{"formula": "H-terminated Si(100)-(2×1) (one H per dimer atom)", "case": "recoil ejection of SiH from the surface, 50° off-normal (outward) kick at a random open azimuth on the entire SiH unit, its Si 1.39 Å under the highest atom and 3-fold Si-Si bonded to the surface, 1.18 nm² surface cell at 0 K", "xc": "RPBE on r²SCAN geometries", "remark": "the same calculation in r2SCAN missed its lab check on differences between elements' cohesive energies", "frozen-atom removal energy (to take neutral SiH far away with every atom frozen) [eV]": 6.42}